Calculated properties

The (110) facet of chalcopyrite copper indium diselenide (space group I-42d) (4.1-Å-thick slab) was studied in DFT-LDA, where its E_vac − E_CBM equals 4.26 eV. In the lab, CuInSe2 (I-42d) shows an electron affinity of 4.58 eV. A gallium-for-aluminum substitution (GaAl) in AlAs (aluminum arsenide) (1 out of 27) was studied in AM05 (remark: doubtful: it includes the strain energy of another functional's geometry), where its ΔE_sub equals 0.19 eV. Bi substituting for Pt in SnPtS4 (space group P3m1) (1 in 4) was studied in DFT-LDA (remark: doubtful: it includes the strain energy of another functional's geometry), where its ΔE_sub equals 1.29 eV. Within DFT-LDA, Zn5CdO6 (space group R3) (remark: doubtful: it includes the strain energy of another functional's geometry) is found to have a heat of formation of -1.59 eV per atom. The (100) surface of ZrOSe (space group P4/nmm) (7.3 Å film) was studied in r2SCAN meta-GGA, where its γ_surf equals 1.01 J/m2. Within DFT-LDA, ordered AlAs0.75Sb0.25 (space group Pmm2) is found to have a calculated E_gap of 0.76 eV. Within DFT (PBEsol), ordered Mg0.5Zn0.5Te (space group R3m) is found to have a heat of formation of -0.58 eV per atom. Within PBE+D4, an ultrathin sheet of BN (boron nitride) is found to have an E_vac − E_CBM of 1.27 eV.